| crystal | symmetry | case | functional | remark | result | experiment |
|---|---|---|---|---|---|---|
| dimerized silicon (100)-(2×1) whose dimers each carry one hydrogen atom and one OH group, the latter always on the same side of the row | - | reaction O-H* + Ta(NMe2)5 → O-Ta(NMe2)4* + HNMe2 (first ligand exchange), 1.18 nm² cell | RPBE//r2SCAN+rVV10 | r2SCAN+rVV10 missed its lab check on barriers | activation barrier (from the adsorbed state) 0.13 eV; transition-state energy (relative to the separated reactants) 1.49 eV; reverse barrier (from the adsorbed products) 1.27 eV; overall barrier (largest rise from any state to a later one, desorption included) 1.49 eV | - |
| the reaction AlH(CH3)2* + CuI* → AlH(CH3)2I* + Cu* on Al/Cu-terminated θ-CuAl2(101) | - | - | rev-vdW-DF2 | - | Cu-I distance in the transition state (breaking bond) 2.73 Å; Al-I distance in the transition state (forming bond) 3.02 Å; magnitude of the transition state's imaginary frequency (rigid slab) 10 cm-1; net Bader charge on the adsorbate in the transition state -1.50 e; zero-point correction to the forward barrier -0.01 eV | - |
| Rh(acac)(cod) adsorbed on Rh(111) precovered with 7.6 O per nm² | - | 1.57 nm² cell, acac: acetylacetonate, cod: 1,5-cyclooctadiene | rev-vdW-DF2 | the layer rearranges into a higher form than its reference, and a lower one may exist; the layer has a lower arrangement that the search missed; the search may have missed a lower arrangement of the layer | shortest bond from adsorbate Rh to surface Rh 3.07 Å; shortest bond from adsorbate C to surface Rh 2.18 Å; shortest bond from adsorbate O to surface Rh 2.22 Å; longest C-C bond length within the adsorbate 1.54 Å; longest C-O bond length within the adsorbate 1.29 Å; Rh-O bond length within the adsorbate 2.23 Å | - |
| amorphous 3:1:1 indium-gallium-zinc oxide | - | O atom (bonded to 2 In, 1 Ga and 1 Zn; 3.22 Å from the defect) at interstitial H (charge +1; as a hydroxyl; nearest metals Ga at 2.4 Å, In at 2.6 Å, Ga at 2.6 Å, In at 2.9 Å and In at 2.9 Å) | DFT-r2SCAN | not checked against measurements; a learned potential made the glass; without the cell's charged background, about 0.2 eV higher per unit of positive charge; with the core hole its sign may differ | initial-state O 1s binding-energy shift (relative to its element's mean in the defect-free film) -0.34 eV; initial-state O 1s binding-energy shift (relative to the same atom without the defect) 0.04 eV | - |
| amorphous Si2N2O surface with 1.7 NH2/nm², 3.4 OH/nm² and 3.4 NH/nm² | - | etch step (*NH)(*O)SiF2 + HF(g) → (*NH)SiF3 + *OH (HF breaking the Si-O back bond, with a neighbouring group of the surface as the proton's relay; once the site has reacted with 1 HF), at the Si that starts bonded to F at 1.58, F at 1.60, O at 1.62 and N at 1.68 Å, whose 1.62 Å bond breaks, 1.18 nm² cell | RPBE//r2SCAN+rVV10 | r2SCAN+rVV10 missed its lab check on barriers; a higher saddle may lie on the way; its edge-sharing tetrahedra may be unusually reactive; one patch of a glass that a learned potential made; one site of one small amorphous model; the surface is metastable, as it has a lower form | activation barrier (from the adsorbed state) 1.36 eV; transition-state energy (relative to the separated reactants) 0.69 eV; reverse barrier (from an intermediate) 0.86 eV | - |
| isolated GaN(110) slab of 10 cation planes built from the B1 (Fm-3m) phase | - | 2×2 cell, with 5 H2O taken up on each face per 50 Å² cell | r2SCAN+rVV10 | not checked against measurements; sensitive to the arrangement of H | magnitude of the difference between its faces' vacuum levels 0.02 eV | - |
| zinc-blende SiGe | F-43m | interstitial vanadium (V, which isn't a vacancy), an ordered alloy, charge +2, spin 3/2, about Td symmetry, nucleus: Ge with 4 Si at 2.39 to 2.40 Å, 4.91 Å from the atom with the most spin, mean of 4 alike | PBEsol on HSE06 geometries | - | net spin on the atom (in its Voronoi cell) 0.021 electrons | - |
| α-Al2O3 | R-3c | complex formed by N incorporated on the O sublattice and Hf incorporated on the Al sublattice (N_O–Hf_Al), in its lowest form at each charge | DFT-HSE06 | not checked against measurements | transition level above valence band (0/-1) 7.48 eV; pressure coefficient of the transition level's height above the valence band (0/-1) 14 meV/GPa; pressure coefficient of the transition level's depth below the conduction band (0/-1) 38 meV/GPa | - |
| β-Si3N4(0001) slab covered with 6.0 F/nm² and 6.0 NH/nm² | - | etch step (*N)SiF3 + H2O(g) → *NH + SiF3(OH)(g) (H2O breaking the last Si-N back bond; once the site has reacted with 2 HF), 1.50 nm² cell | HSE06-D3(BJ)//r2SCAN+rVV10 | one edge is a state of the slab's back | lowest unoccupied level of the slab (after the step, with any gaseous product gone, relative to vacuum) -1.70 eV | - |
| cubic Ni(465) | Fm-3m | unreconstructed, vicinal to (111) | RPBE on rescaled PBEsol geometries | not checked against measurements | surface energy 1.86 J/m² | Ni (Fm-3m): mean surface energy = 2.28 J/m² (solid-vapor surface) |
| the reaction Pt(CH3)2(CO)2* → Pt(CH3)(CO)2* + CH3* on Si-terminated PtSi(011) (axes b < a < c) precovered with 3.8 CH3 per nm² | - | 1.58 nm² cell | RPBE//rev-vdW-DF2 | the reactant is unbound in this method, so this means little | activation barrier from the adsorbed reactant 0.53 eV | - |
| clean GaSb (110) | - | reaction AsH2C(CH3)3(g) → AsHC(CH3)3* + H* (dissociative adsorption; AsHC(CH3)3 goes to the Ga atom and H to the Sb atom) at two bonded surface atoms (bare Ga and bare Sb), 1.58 nm² cell | HSE06-D3(BJ)//r2SCAN+rVV10 | r2SCAN+rVV10 missed its lab check on barriers | activation barrier (from the adsorbed state) 1.35 eV; transition-state energy (relative to the separated reactants) 0.09 eV; reverse barrier 1.02 eV | - |